Simulation summary

Crystal	Space group	System	Functional	Remark	Result
a-InGaZnO4 at a low density of 5.24 g/cm³	-	In atom (bonded to 5 O; 2.59 Å from the defect) at interstitial H (charge +1; as a hydroxyl; nearest metals In at 2.6 Å, In at 2.6 Å, In at 2.9 Å, Ga at 3.1 Å and In at 3.1 Å)	LAK on r2SCAN geometries	such values missed their lab check, which had only other elements; a learned potential made the glass	QCC C_Q for In-115 214 MHz
perovskite SrTiO3 supercell of 4 formula units with 1 Ti replaced by Mg and another 2 by Nb	-	lowest arrangement found, stress-free, space group P1	LDA	not checked against measurements	theoretical band-gap energy 1.7 eV
Hf adatom defect in free-standing monolayer MoTe2 (2H phase)	-	-	HSE	the same atoms are lower as another defect; such sites, shapes and spins missed their lab check	Δz of Hf above the outermost atomic plane (q = -1) 1.79 angstrom; Bader charge of Hf for the defect in charge state -1 0.81 e
[Pb(NH2OH)(H2O)5]2+ cation in aqueous media	-	pentagonal pyramidal, singlet, ligand bound by 1 O on N, protonated at amine N; ligand, in any protonation state: hydroxylamine	B3LYP-D4/C-PCM with 12 explicit outer waters	-	mean bond length from Pb to the ligand's O on N 2.404 Å; average Pb–O distance to the coordinated water molecules 2.705 angstrom; number of H-bonds donated by the solute to the outer waters 12; number of hydrogen bonds donated to the solute by outer-shell water molecules 5
Cl-terminated Si(100)-(2×1) (one Cl per dimer atom)	-	one impact of a neutral 50 eV Ar atom, incident along the normal, on a line that passes 1.91 Å from Si 1.2 Å below the top and 0.14 Å from Si 2.5 Å below the top, slab at 0 K, at the moment of the greatest force on the projectile	r²SCAN	not checked against measurements; one trajectory, not a mean	potential energy relative to the slab at rest and the projectile at infinity 24.50 eV
OSG network (SiCOH) of composition Si27C18O45H54 with 1.5 silicon atoms per CH3 group	-	reaction Si-CH3 + H2S → Si-SH + CH4 of one molecule with one Si-CH3 bond, at one 1.85 Å bond picked as typical, with the attacked Si bonded to 3 O and 1 C, and the leaving C to 3 H and 1 Si at angles of 108°, 112° and 113° to the bond	PBE0-D3(BJ) on r2SCAN+rVV10 geometries	barely checked against measurements; the glass is a bond-switching model; probably about 0.2 eV too low, to judge by coupled cluster on molecules	ΔE‡ (relative to the separated gas molecule and glass) 2.35 eV; energy barrier relative to the most stable pre-reaction complex at the bond 2.67 eV
baddeleyite (ZrO2)	-	complex formed by a F dopant on an O site and a H interstitial defect, charge +1, spin 1/2, on the O site with 3 Zr at a mean 2.09 Å, about C1 symmetry, nucleus: F with 3 Zr at 2.21 to 2.29 Å, 1 H at 2.31 Å and 1 O at 2.49 Å, part of the defect, 2.23 Å from the atom with the most spin	r2SCAN on HSE06 geometries	this charge is never the stable one; in a test radical the isotropic part was over 25% off the all-electron value	isotropic ¹⁹F hyperfine coupling constant 3.32 MHz; b(¹⁹F) in A∥ = a + 2b 3.42 MHz
otherwise H-passivated (110) surface of Ge	-	band of the umbrella of GeH3 bonded to Ge (one mode per cell) at the reacting site after the step GeH4(g) → GeH3* + H* (at two bonded surface atoms (bare Ge and bare Ge)), 1.4 nm² cell	rev-vdW-DF2	the product may have lower forms	harmonic frequency 739 cm^-1
an isolated pair of neutral Sb and Hg atoms	-	lowest electronic state found, head-on collision, by centre-of-mass energy	scalar-relativistic ωB97M-V	not checked against measurements	closest-approach distance at 1000 eV 0.772 angstrom; closest-approach distance at 3000 eV 0.568 angstrom
dissociation of an isolated CrI2 molecule into CrI and I⁻ upon capture of a free electron	-	-	PBE0-D3(BJ)//ωB97X-D3(BJ)	not checked against measurements	thermodynamic energy threshold E_thr at 0 K -0.53 eV
bare W(110) vs. amorphous Si3N4, NH2 and NH densities 4.3 and 4.3 nm⁻²	-	initial uptake of bis(cyclopentadienyl)dimethylhafnium after the inhibitor butanal (100 Pa; a layer with a one-molecule gap in each cell wherever it stays), precursor at 10 Pa	transition-state theory on rev-vdW-DF2//r2SCAN+rVV10 (no better than guessing on published processes)	this method missed its lab check on sticking probabilities; first steps on ideal surfaces, not a film's selectivity; one patch of a glass that a learned potential made; the limits are for a further step that takes 1 s or no time; the slab has a lower form; this approach missed its lab check on selectivity; uptake on W(110) is rough	lower bound on log10 of the ratio of uptake rates, W(110) to Si3N4, at 350 °C 2.5; upper limit of the common logarithm of the uptake rate on W(110) divided by that on Si3N4, 350 °C 4.2
HfZrO4	Pc, monoclinic	oxygen–zirconium divacancy, polar orthorhombic phase, Hf and Zr in alternate (001) planes, charge -3, spin 1/2, on the O site with 1 Hf and 2 Zr at a mean 2.11 Å, about C1 symmetry, nucleus: Hf with 7 O at 2.04 to 2.25 Å, 6.07 Å from the atom with the most spin	DD-PBE0 on HSE06 geometries	-	integrated spin magnetization in the atom's Voronoi volume 0.002 electrons